Calculated properties

With DD-PBE0 on HSE06 geometries, we obtain for N at the O position neighboring N at the O position (N$_{\mathrm{O}}$–N$_{\mathrm{O}}$) in quartz-type GeO$_2$ (charge -1, spin 1/2, about C1 symmetry, nucleus: O with 2 Ge at 1.74 to 1.76 Å, 2.88 Å from the atom with the most spin) (remark: this charge is never the stable one) an isotropic ¹⁷O hyperfine coupling a of -4.61 MHz, an axial ¹⁷O hyperfine coupling b (A∥ = a + 2b) of -1.04 MHz, a quadrupole coupling eQVzz/h of ¹⁷O of -7.46 MHz and a net spin on the atom (in its Voronoi cell) of 0.004 electrons.
With DD-PBE0 on HSE06 geometries, we obtain for N on O's site next to Zn on Al's site in alpha-Al2O3 [R-3c] (charge +1, spin 1/2, about C1 symmetry, nucleus: O with 4 Al at 1.85 to 2.01 Å, 2.59 Å from the atom with the most spin) (remark: this charge is never the stable one) an isotropic ¹⁷O hyperfine coupling a of -16.1 MHz, an axial ¹⁷O hyperfine coupling b (A∥ = a + 2b) of -7.34 MHz, a quadrupole coupling eQVzz/h of ¹⁷O of 2.22 MHz and a net spin on the atom (in its Voronoi cell) of 0.040 electrons.
Calculations on Ti on Mg's site next to a vacancy of Mg in MgO [Fm-3m] (charge -1, spin 1/2, about Cs symmetry, nucleus: O with 6 Mg at 2.08 to 2.14 Å, 4.69 Å from the atom with the most spin, mean of 2 alike) with PBEsol on HSE06 geometries yield an isotropic ¹⁷O hyperfine coupling a of -0.75 MHz, an axial ¹⁷O hyperfine coupling b (A∥ = a + 2b) of -0.18 MHz, a quadrupole coupling eQVzz/h of ¹⁷O of 0.28 MHz and a net spin on the atom (in its Voronoi cell) of 0.001 electrons.
With HSE06, we obtain for Sc at the Hf position neighboring Ta at the Hf position (Sc$_{\mathrm{Hf}}$–Ta$_{\mathrm{Hf}}$) in HfZrO$_4$ [Pc, no. 7] (polar orthorhombic phase, Hf and Zr in alternate (001) planes, charge +1, spin 1/2, about C1 symmetry, nucleus: O with 2 Zr at 2.04 to 2.15 Å and 1 Hf at 2.15 Å, 2.76 Å from the atom with the most spin) an isotropic ¹⁷O hyperfine coupling a of -5.16 MHz, an axial ¹⁷O hyperfine coupling b (A∥ = a + 2b) of -4.48 MHz, a quadrupole coupling eQVzz/h of ¹⁷O of 2.18 MHz, a field-gradient asymmetry η of 0.72, a net spin on the atom (in its Voronoi cell) of 0.023 electrons and a net s spin on the atom (in its PAW sphere) of 0.001 electrons.
Calculations on a substitutional O impurity neighboring a substitutional O impurity (O$_{\mathrm{C}}$–O$_{\mathrm{C}}$) in diamond (C) (charge -1, spin 1/2, about Cs symmetry, nucleus: O with 2 C at 1.37 Å, part of the defect, 2.61 Å from the atom with the most spin) with DD-PBE0 on HSE06 geometries yield an isotropic ¹⁷O hyperfine coupling a of 7.41 MHz, an axial ¹⁷O hyperfine coupling b (A∥ = a + 2b) of -5.78 MHz, a quadrupole coupling eQVzz/h of ¹⁷O of -13.5 MHz and a net spin on the atom (in its Voronoi cell) of 0.026 electrons.
With HSE06, we obtain for Si at the Hf position neighboring Ta at the Hf position (Si$_{\mathrm{Hf}}$–Ta$_{\mathrm{Hf}}$) in monoclinic HfO$_2$ (charge 0, spin 1/2, about C1 symmetry, nucleus: O with 1 Ta at 2.04 Å and 2 Hf at 2.10 to 2.14 Å, 2.77 Å from the atom with the most spin) an isotropic ¹⁷O hyperfine coupling a of -41.3 MHz, an axial ¹⁷O hyperfine coupling b (A∥ = a + 2b) of -3.44 MHz, a quadrupole coupling eQVzz/h of ¹⁷O of -1.71 MHz, a field-gradient asymmetry η of 0.73, a net spin on the atom (in its Voronoi cell) of 0.046 electrons and a net s spin on the atom (in its PAW sphere) of 0.005 electrons.
With PBEsol on HSE06 geometries, we obtain for Be at the Ga position neighboring Zr at the Ga position (Be$_{\mathrm{Ga}}$–Zr$_{\mathrm{Ga}}$) in β-Ga$_2$O$_3$ (charge +1, spin 1/2, on the Ga site with 4 O at a mean 1.84 Å and the Ga site with 6 O at a mean 2.00 Å, about C1 symmetry, nucleus: O with 1 Be at 1.60 Å and 2 Ga at 1.83 to 1.94 Å, 2.66 Å from the atom with the most spin) an isotropic ¹⁷O hyperfine coupling a of -4.39 MHz, an axial ¹⁷O hyperfine coupling b (A∥ = a + 2b) of -12.9 MHz, a quadrupole coupling eQVzz/h of ¹⁷O of 4.39 MHz and a net spin on the atom (in its Voronoi cell) of 0.082 electrons.
Calculations on Hf at the Al position neighboring O at the N position (Hf$_{\mathrm{Al}}$–O$_{\mathrm{N}}$) in AlN (charge -1, spin 1/2, about Cs symmetry, nucleus: O with 3 Al at 1.78 to 1.94 Å and 1 Hf at 2.08 Å, part of the defect, 2.08 Å from the atom with the most spin) with PBEsol on HSE06 geometries yield an isotropic ¹⁷O hyperfine coupling a of 3.33 MHz, an axial ¹⁷O hyperfine coupling b (A∥ = a + 2b) of -2.88 MHz, a quadrupole coupling eQVzz/h of ¹⁷O of 2.44 MHz and a net spin on the atom (in its Voronoi cell) of 0.022 electrons.
With DD-PBE0 on HSE06 geometries, we obtain for Sb on La's site in hexagonal La2O3 [P-3m1] (charge -1, spin 1/2, about Cs symmetry, nucleus: O with 5 La at 2.43 to 2.82 Å, 2.8 Å from the atom with the most spin) (remark: this charge is never the stable one) an isotropic ¹⁷O hyperfine coupling a of -20.2 MHz, an axial ¹⁷O hyperfine coupling b (A∥ = a + 2b) of -7.37 MHz and a net spin on the atom (in its Voronoi cell) of 0.064 electrons.
Calculations on N at the O position neighboring Y at the Zr position (N$_{\mathrm{O}}$–Y$_{\mathrm{Zr}}$) in monoclinic ZrO$_2$ (charge +1, spin 1/2, on the O site with 3 Zr at a mean 2.09 Å, about C1 symmetry, nucleus: O with 3 Zr at 2.08 to 2.17 Å, 2.63 Å from the atom with the most spin) with PBEsol on HSE06 geometries yield an isotropic ¹⁷O hyperfine coupling a of -3.80 MHz, an axial ¹⁷O hyperfine coupling b (A∥ = a + 2b) of -6.03 MHz, a quadrupole coupling eQVzz/h of ¹⁷O of 0.47 MHz and a net spin on the atom (in its Voronoi cell) of 0.040 electrons.
With DD-PBE0 on HSE06 geometries, we obtain for Ag at the Zn position neighboring Mg at the Zn position (Ag$_{\mathrm{Zn}}$–Mg$_{\mathrm{Zn}}$) in ZnO (charge +1, spin 1, about C1 symmetry, nucleus: O with 3 Zn at 2.02 to 2.03 Å and 1 Ag at 2.13 Å, 2.13 Å from the atom with the most spin, mean of 2 alike) an isotropic ¹⁷O hyperfine coupling a of -24.8 MHz, an axial ¹⁷O hyperfine coupling b (A∥ = a + 2b) of -31.5 MHz, a quadrupole coupling eQVzz/h of ¹⁷O of -7.33 MHz and a net spin on the atom (in its Voronoi cell) of 0.401 electrons.
With PBEsol on HSE06 geometries, we obtain for Al on Si's site next to S on O's site in alpha-quartz SiO2 [P3221] (charge 0, spin 1/2, about C1 symmetry, nucleus: O with 2 Si at 1.62 Å, 3.11 Å from the atom with the most spin) an isotropic ¹⁷O hyperfine coupling a of -10.7 MHz, an axial ¹⁷O hyperfine coupling b (A∥ = a + 2b) of -4.20 MHz, a quadrupole coupling eQVzz/h of ¹⁷O of -5.04 MHz and a net spin on the atom (in its Voronoi cell) of 0.030 electrons.
With PBEsol on HSE06 geometries, we obtain for Zr at the Y position neighboring the H interstitial (Zr$_{\mathrm{Y}}$–H$_{\mathrm{i}}$) in cubic Y$_2$O$_3$ [Ia$\bar{3}$, no. 206] (charge -1, spin 1/2, on the Y site with 6 O at a mean 2.28 Å, about C1 symmetry, nucleus: O with 4 Y at 2.24 to 2.31 Å, 4.08 Å from the atom with the most spin) an isotropic ¹⁷O hyperfine coupling a of -9.28 MHz, an axial ¹⁷O hyperfine coupling b (A∥ = a + 2b) of -2.06 MHz, a quadrupole coupling eQVzz/h of ¹⁷O of -0.82 MHz and a net spin on the atom (in its Voronoi cell) of 0.041 electrons.
Calculations on Al at the Si position neighboring N at the O position (Al$_{\mathrm{Si}}$–N$_{\mathrm{O}}$) in zircon-type HfSiO$_4$ (charge +3, spin 1/2, about C1 symmetry, nucleus: O with 1 Si at 1.63 Å and 2 Hf at 2.14 to 2.22 Å, 3.14 Å from the atom with the most spin) with r2SCAN on HSE06 geometries (remark: in a test radical the isotropic part was over 25% off the all-electron value) yield an isotropic ¹⁷O hyperfine coupling a of -1.84 MHz and an axial ¹⁷O hyperfine coupling b (A∥ = a + 2b) of -1.17 MHz.